Calculated properties

DFT-r2SCAN predicts that MgTi₂Cu₃ [P4/mmm] has a lowest optical phonon frequency at Γ (imaginary shown as negative) of 104.1 cm^-1.

DFT-HSE06 gives InAl₄N₃As₂ [I4̄m2] a lowest optical phonon frequency at Γ (imaginary shown as negative) of 41.96 cm^-1.

MACE-MPA-0 (machine-learned potential) gives CsZnP [P63/mmc] a lowest optical phonon frequency at Γ (imaginary shown as negative) of 40.76 cm^-1.

DFT-HSE06 gives HfZr3Pd2 [P4mm] (at 2 GPa) a lowest optical phonon frequency at Γ (imaginary shown as negative) of 67.56 cm^-1.

DFT-HSE06 predicts that NaGeO6I [P312] (-2% biaxial strain in the (0001) plane) has a lowest optical phonon frequency at Γ (imaginary shown as negative) of 149.9 cm^-1.

rVV10 predicts that CuFeSe₂ [P4̄m2] (in the MnFeSe₂ lattice) has a lowest optical phonon frequency at Γ (imaginary shown as negative) of 115.4 cm^-1.

DFT-PBEsol predicts that Ti₄Nb₃ [R3̄m] has a lowest optical phonon frequency at Γ (imaginary shown as negative) of 25.17 cm^-1.

DFT-r2SCAN predicts that In₄PN₃ [Cm] has a lowest optical phonon frequency at Γ (imaginary shown as negative) of 59.43 cm^-1.